DFT results

When the reaction C2H6ClSi* + H2 → C2H7ClSi + H* at a full inhibitor layer of dichlorodimethylsilane (bound by SiMe2Cl2 + H* → SiC2H6Cl* + HCl; 2.8 per nm²) on a-SiO$_{2}$ with an OH site density of 4.1 sites/nm² (at a gas pressure of 10 Pa, in a 1.45 nm² simulation cell) is calculated with transition-state theory on HSE06-D3(BJ)//r²SCAN+rVV10 (remark: r2SCAN+rVV10 missed its lab check on layers' densities and losses; one patch of a glass that a learned potential made; the slab has a lower form), the Arrhenius activation energy of the reaction from the adsorbed state (250 °C) is 2.54 eV, the log10 of the rate constant of the reaction from the adsorbed state in s⁻¹ (250 °C) is -14.6, the log10 of the reverse rate constant in s⁻¹ (250 °C) is -2.8 and the log10 of the reaction probability per collision (250 °C) is -27.3.
We ran transition-state theory on rev-vdW-DF2//r²SCAN+rVV10 on the reaction HfI4 → HfI3* + I* at a full inhibitor layer of aniline (bound by aniline → C6H6N* + ½ H2; 2.7 per nm²) on clean (110) surface of tungsten (at a gas pressure of 10 Pa, in a 1.48 nm² simulation cell) (remark: not checked against measurements; a higher saddle may lie on the way; with estimated vibrations) and found that its Arrhenius activation energy of the reaction from the adsorbed state (250 °C) is 0.20 eV, its log10 of the rate constant of the reaction from the adsorbed state in s⁻¹ (250 °C) is 11.2, its log10 of the reverse rate constant in s⁻¹ (250 °C) is 5.4 and its log10 of the forward rate per site in s⁻¹, ignoring the reverse reaction (250 °C) is 2.9.
When bis(ethylcyclopentadienyl)ruthenium adsorbed on a full inhibitor layer of CF3C2H4SH (bound by CF3C2H4SH → C3H4SF3* + ½ H2; 5.7 per nm²) on clean (0001) surface of ruthenium (A = 1.57 nm² per cell) is calculated with rev-vdW-DF2//r²SCAN+rVV10 (remark: not checked against measurements), the molecular adsorption energy (negative if bound) is -0.46 eV.
We ran HSE06-D3(BJ)//r²SCAN+rVV10 on the reaction N-H* + MoCl5 → N-MoCl4* + HCl on monoclinic HfO$_{2}$(001) (aminated, bridging NH$_{2}$: 3.8 nm⁻², bridging OH: 3.8 nm⁻²) (A = 1.06 nm² per cell) (remark: r2SCAN+rVV10 missed its lab check on barriers; other bonds change too; the adsorbed molecule has a nearly broken bond; the slab has a lower form) and found that its activation barrier (from the adsorbed state) is 0.81 eV.
When the reaction Ru(tmm)(CO)3 → Ru(tmm)(CO)2* + CO* (Ru(tmm)(CO)3 = tricarbonyl(trimethylenemethane)ruthenium) at a full inhibitor layer of 1,3-dimethylimidazol-2-ylidene (bound by IMe → C5H7N2* + ½ H2; 3.4 per nm²), less one molecule per cell, on clean TiN(100) (A = 1.78 nm² per cell) is calculated with rev-vdW-DF2//r²SCAN+rVV10 (remark: not checked against measurements; its electronic state is in doubt), the reaction energy (from the separated reactants to the adsorbed products) is -0.02 eV.
We ran transition-state theory on r²SCAN+rVV10 on the reaction [C2H3O2]* + CoCp(CO)2 → [C2H3O2]Co(C5H5)(CO)* + CO (CoCp(CO)2 = dicarbonyl(cyclopentadienyl)cobalt) at a full inhibitor layer of acetic acid (bound by AcOH → C2H3O2* + ½ H2; 6.7 per nm²) on clean (111) surface of copper (at a gas pressure of 10 Pa, in a 1.48 nm² simulation cell) (remark: not checked against measurements; its electronic state is in doubt; with estimated vibrations) and found that its log10 of the net rate per site in s⁻¹, ignoring competing reactions (150 °C) is -16.3, its log10 of the net rate per site in s⁻¹, ignoring competing reactions (250 °C) is -13.3 and its log10 of the net rate per site in s⁻¹, ignoring competing reactions (350 °C) is -11.2.